Formula  Case  Theory  Remark  Result
(100) 180° domain wall in orthorhombic Pca21 ZrO₂  unflipped tetragonal pattern, half-cell-shifted polar layers, under 0% (a) and -1.5% (b) strain orthogonal to the polar axis  r2SCAN+rVV10  not checked against measurements; the cell's two walls differ  wall energy 435.3 mJ/m²
head-to-tail 90° (101) wall in oIII-phase (Pca21) HfO₂  a twin that exchanges a and c, by the operation (c,b,a)  LDA on r2SCAN+rVV10 geometries  not checked against measurements  wall energy 414.6 mJ/m²; barrier for the whole wall to move one step (with oxygen staying in its cation tetrahedron) 201.8 mJ/m²
(314̄0) 180° domain wall in wurtzite CuI  IDB*, kink density 1 per 3.5 cells, wall displacement via kink migration  r2SCAN+rVV10  not checked against measurements; a lower form on the path isn't counted  wall energy 13 mJ/m²; barrier for the whole wall to move one step 38.0 mJ/m²; field that removes the barrier for the whole wall to move at 0 K 42 MV/cm
(112̄0) 180° domain wall in wurtzite MgSe  armchair inversion domain boundary  PBEsol  not checked against measurements  wall energy 85.8 mJ/m²; barrier for the whole wall to move one step 87.4 mJ/m²; change in polarization across the wall 99.9 μC/cm²
(010) 180° domain wall in orthorhombic Pca21 Zr₀.₈₂₁Ce₀.₁₇₉O₂  tetragonal mode changing sign across the wall, no offset between polar layers, locally Pbca, one random occupation of a 168-site cell  r2SCAN on r2SCAN+rVV10 geometries  not checked against measurements  wall energy -2 mJ/m²; mean barrier for the wall to move one step, held flat (with oxygen crossing the cation plane) 278 mJ/m²
(314̄0) 180° domain wall in wurtzite AlN  kinked IDB*, kink spacing 3½ cells, migrating by kink motion, -3% biaxial strain perpendicular to the polar axis  r2SCAN+rVV10  not checked against measurements  wall energy 327.6 mJ/m²; barrier for the whole wall to move one step 202.0 mJ/m²; field that removes the barrier for the whole wall to move at 0 K 35 MV/cm; change in polarization across the wall 299.5 μC/cm²
(101̄0) 180° domain wall in wurtzite Al₀.₈₇₀B₀.₁₃₀N  zigzag IDB*, single disorder realization, 216 sites  HSE06 on r2SCAN+rVV10 geometries  not checked against measurements  wall energy 229 mJ/m²; mean barrier for the wall to move one step, held flat 494 mJ/m²
(100) 180° domain wall in orthorhombic Pca21 Hf₀.₅Zr₀.₅O₂  with the tetragonal pattern kept and the polar layers shifted by half a cell, cations ordered in planes that alternate along c, at -1% biaxial strain across the polar axis  PBEsol  not checked against measurements  wall energy 458.4 mJ/m²; barrier for the whole wall to move one step (with oxygen staying in its cation tetrahedron) 5.4 mJ/m²; change in polarization across the wall (with oxygen staying in its cation tetrahedron) 115.0 μC/cm²
(101̄0) 180° domain wall in wurtzite CdSe  IDB* zigzag inversion domain boundary, -3% biaxial strain perpendicular to the c axis  HSE06 on r2SCAN+rVV10 geometries  not checked against measurements; the cell's two walls may interact  wall energy 115.2 mJ/m²; barrier for the whole wall to move one step 210.3 mJ/m²
the 180° domain wall on (10-10) in R3c LiNbO3  the X wall  LDA on r2SCAN+rVV10 geometries  not checked against measurements; the cell's two walls differ  wall energy 136.5 mJ/m²; barrier for the whole wall to move one step 20.0 mJ/m²
(112̄0) 180° domain wall in wurtzite MgS  armchair IDB, -3% biaxial strain in the c-plane  r2SCAN  not checked against measurements  wall energy 124.9 mJ/m²; barrier for the whole wall to move one step 143.7 mJ/m²; change in polarization across the wall 122.1 μC/cm²
(010) 180° domain wall in orthorhombic Pca21 Hf₀.₈₂₁Ti₀.₁₇₉O₂  tetragonal mode changing sign across the wall, no offset between polar layers, locally Pbca, one random occupation of a 168-site cell  PBEsol on r2SCAN+rVV10 geometries  not checked against measurements  wall energy -7 mJ/m²; mean barrier for the wall to move one step, held flat (with oxygen crossing the cation plane) 216 mJ/m²